First-principles data

When LiAuSn2 (P-3m1) (-1.5% uniaxial strain along [0001]) is calculated with r2SCAN meta-GGA, the average DOS within approximately ±0.2 eV of the Fermi level is 0.333 states/eV per atom and the avg. Fermi velocity vF is 10.16 10⁵ m/s. We ran r2SCAN+D3(BJ) on the titanium molybdenum sulfide TiMoS4 (No. 187) (remark: doubtful) and found that its average DOS within approximately ±0.2 eV of the Fermi level is 0.149 states/eV per atom. When Ge2Al2Te5 (No. 164) (at 4 GPa) is calculated with rev-vdW-DF2 (remark: doubtful), the average DOS within approximately ±0.2 eV of the Fermi level is 0.151 states/eV per atom. We ran DFT (PBE) on Ni (Fm-3m) and found that its average DOS within approximately ±0.2 eV of the Fermi level is 1.587 states/eV per atom, its avg. Fermi velocity vF is 2.936 10⁵ m/s, its spin polarization near the Fermi level is -78.53 % and its largest single-site spin moment (m_max) is 0.653 Bohr magnetons. When it is measured, the ordered moment is 0.6 μB (fcc, for Ni, 0 K, neutron diffraction). When NbZrO4 (P-4m2) (-1% biaxial strain in the (110) plane) is calculated with DFT (PBEsol), the average DOS within approximately ±0.2 eV of the Fermi level is 0.634 states/eV per atom. We ran WC on the lithium silver tin antimonide LiAgSnSb2 (No. 115) and found that its average DOS within approximately ±0.2 eV of the Fermi level is 0.168 states/eV per atom, its VRH shear modulus G is 14.48 GPa, its E_Hill is 39.46 GPa, its elastic stiffness c11 is 71.18 GPa, its elastic stiffness c12 is 40.86 GPa and its elastic stiffness c13 is 39.60 GPa. When the palladium nickel silicide PdNiSi2 (No. 31) is calculated with DFT (PBE) (remark: doubtful), the average DOS within approximately ±0.2 eV of the Fermi level is 0.241 states/eV per atom. When the tantalum tungsten carbide Ta3W2C5 (No. 71) is calculated with PW91, the average DOS within approximately ±0.2 eV of the Fermi level is 0.395 states/eV per atom. When BaSi2 (P-3m1) (on the lattice of CaSi2) is calculated with DFT (PBE), the average DOS within approximately ±0.2 eV of the Fermi level is 0.372 states/eV per atom. When the tantalum niobium nitride TaNbN (No. 8) (biaxially strained by -0.8% in the (001) plane) is calculated with DFT (PBEsol), the average DOS within approximately ±0.2 eV of the Fermi level is 0.365 states/eV per atom, the ΔE vs. the undeformed cell is 2.362 meV/atom and the ⟨σ∥⟩ (tension positive) is -3.782 GPa. We ran rev-vdW-DF2 on TaPtAs2Br2 (Pm) (+1% uniaxial strain along [010], other dimensions held) and found that its average DOS within approximately ±0.2 eV of the Fermi level is 0.389 states/eV per atom. We ran revTPSS on VMo2GeSi5 (No. 8) and found that its average DOS within approximately ±0.2 eV of the Fermi level is 0.340 states/eV per atom.